DFT results

ilmenite-type zinc metagermanate [R3̄, no. 148], neutral vacant Ge site, 40-atom cell
functional: r²SCAN
M_tot per cell: 4 Bohr magnetons
largest single-site spin moment (m_max): 0.465 Bohr magnetons

zinc blende copper monochloride, (110) facet, 5.6 Å film
functional: GGA-PBEsol
surface energy: 0.0 J/m2

MnTiI₆ [R3, no. 146]
functional: LDA
remark: doubtful: the gap is so narrow that the bands may be inverted
reciprocal of the direction-averaged inverse hole effective mass: 0.998 m_0

half-Heusler ZrCoSb, Pb-for-Sb substitution, 1 in 8
functional: r²SCAN
remark: doubtful: the moment doesn't fit the electron count, so bands are partly filled on this k-mesh
M_tot per cell: 0.743 Bohr magnetons
largest single-site spin moment (m_max): 0.093 Bohr magnetons

TaNb₂WO₈ [Cmm2, no. 35], (010) facet, 10.5 Å film
functional: GGA-PBE
remark: doubtful: it includes the strain energy of another functional's geometry
surface energy: 1.3 J/m2

ordered GeAs₀.₅P₀.₅ [Cm, no. 8], two-dimensional crystal, 2 layers
functional: PBE+D3(BJ)
energy of cleavage: 0.5 J/m2

reidite (zirconium(IV) silicate), (001) facet, 7.8 Å film
functional: GGA-PBE
computed energy gap: 4.1 eV
measured: bulk ZrSiO4 (body-centred tetragonal, I41/amd): band gap = 6.5 eV (approximate experimental value)

La₃Pb₇ [Cmmm, no. 65], (010) facet, 13.0 Å film
functional: PBE+rVV10L
WF: 3.4 eV

ordered SiAs₀.₅P₀.₅, two-dimensional crystal
functional: SCAN
remark: doubtful
E_vac − E_VBM: 5.9 eV

Co2PtNi3Si6 [Pm], neutral Ni vacancy (site 2 of 3), 24-atom cell
functional: GGA-PBE
average DOS within approximately ±0.4 eV of the Fermi level: 0.317 states/eV per atom

SnO [Pmn21], sheet, 4 layers
functional: HSE
computed smallest valence-to-conduction band gap at the same k-point: 2.976 eV
measured: bulk SnO (P4/nmm): smallest direct gap = 2.27 eV

CoCu [R3̄m, no. 166]
functional: GGA-PBEsol
length of lattice vector a: 2.461 Å
lattice constant c: 12.44 Å
mass density: 9.353 g/cm3
mean nearest-neighbour distance: 2.461 Å
shortest interatomic distance: 2.461 Å

TiNb₂TaO₈ [Pm, no. 6]
functional: WC
remark: doubtful: it includes the strain energy of another functional's geometry
ΔEf: -2.8 eV per atom

Si3C [P3m1], neutral O interstitial, 36-atom cell
functional: GGA-PBEsol
average DOS within approximately ±0.4 eV of the Fermi level: 0.210 states/eV per atom

MoReS₄ [Pm, no. 6], two-dimensional crystal, 1 layer
functional: r²SCAN+D3(BJ)
mean nearest-neighbour distance: 2.384 Å
thickness excluding van der Waals radii: 3.233 Å
length of lattice vector a: 3.140 Å
b-axis length: 5.541 Å

α-quartz SiO2 [P3221], (0001) surface, 7.3 Å film
functional: GGA-PBEsol
EA: 4.9 eV
measured: SiO2 (amorphous): electron affinity = 0.9 eV (300 K, approximate)